## Y in place of Hf paired with a vacancy of O at the 180° domain wall on (010) in polar orthorhombic (Pca21) Hf0.5Zr0.5O2, with the tetragonal pattern kept and the polar layers in register, cations ordered in planes that alternate along c, charge +1, defect at (0, 0, 0) and (-0.25, -0.25, 0.25) of the non-polar parent's cell, 3-fold O site, one defect per 53 Å² of wall, wall moving with oxygen staying in its cation tetrahedron
LDA on r2SCAN+rVV10 geometries results
remark: not checked against measurements
Eb of the pristine domain wall (same wall area): 0.080 eV

## an interstitial O at the 180° domain wall on (010) in polar orthorhombic (Pca21) Hf0.5Zr0.5O2, with the tetragonal pattern reversed and the polar layers in register, which is locally Pbca, cations ordered in planes that alternate along c, charge -2, defect at (0, 0, 0.5) of the non-polar parent's cell, one defect per 53 Å² of wall, wall moving with oxygen crossing the cation plane
PBEsol on r2SCAN+rVV10 geometries results
remark: not checked against measurements
Eb of the pristine domain wall (same wall area): 0.729 eV

## V_O at the 180° (100) domain wall in orthorhombic Pca2_1 HfO₂, no sign change of the tetragonal X2⁻ mode, polar layers in register, net charge +2, defect at fractional position (0.25, 0.25, 0.25) of the nonpolar parent, O site with CN = 4, wall area 51 Å² per defect, wall migration by the shift-inside path (O stays in its cation tetrahedron)
PBEsol on r2SCAN+rVV10 geometries results
remark: not checked against measurements; depends on the cell's width
Eb of the pristine domain wall (same wall area): 0.321 eV

## Y_Hf–V_O at the head-to-tail 90° (011) DW in o-HfO₂ (Pca21), a twin that exchanges b and c, by the operation (a,c,b), charge +1, defect at (0.5, 0, 0.5) and (0.25, -0.25, 0.75) of the non-polar parent's cell, 3-fold O site, one defect per 74 Å² of wall, wall moving with oxygen staying in its cation tetrahedron
LDA on r2SCAN+rVV10 geometries results
remark: not checked against measurements
Eb of the pristine domain wall (same wall area): 0.088 eV

## interstitial proton attached to O at the 180° domain wall lying in the (100) plane of the polar o-phase (Pca2₁) of HfO₂, no sign change of the tetragonal X2⁻ mode, polar layers in register, net charge +1, defect at fractional position (0.25, 0.25, 0.25) of the nonpolar parent, O site with CN = 4, wall area 51 Å² per defect, wall migration by the shift-inside path (O stays in its cation tetrahedron)
HSE06 on r2SCAN+rVV10 geometries results
remark: not checked against measurements; depends on the cell's width
Eb of the pristine domain wall (same wall area): 0.337 eV

## Al on the Hf sublattice paired with a missing O atom at the 180° ferroelectric domain wall on (110) in polar orthorhombic (Pca2₁) Hf₀.₅Zr₀.₅O₂, with the tetragonal pattern reversed and the polar layers in register, cations ordered in planes that alternate along c, charge +1, defect at (0, 0, 0) and (0.25, -0.25, 0.25) of the non-polar parent's cell, 3-fold O site, one defect per 74 Å² of wall, wall moving with oxygen crossing the cation plane
r2SCAN+rVV10 results
remark: not checked against measurements; depends on the cell's width
Eb of the pristine domain wall (same wall area): 0.245 eV

## 180° domain wall on (101̄0) in wurtzite-type AlN containing a N vacancy, IDB*-type zigzag wall, +4% biaxial c-plane strain, defect charge +1, wall area per defect 94 Å², migration under a flat-wall constraint
r2SCAN+rVV10 results
remark: not checked against measurements
Eb of the pristine domain wall (same wall area): 2.007 eV

## La impurity replacing Zr at the 180° DW on (100) in the polar o-phase (Pca2_1) of ZrO₂, tetragonal mode preserved across the wall, polar layers in registry, charge state -1, defect at (0, 0, 0) in the nonpolar parent cell, one defect per 51 Å² of wall, wall motion with O remaining inside its cation tetrahedron
LDA on r2SCAN+rVV10 geometries results
remark: not checked against measurements; depends on the cell's width
Eb of the pristine domain wall (same wall area): 0.186 eV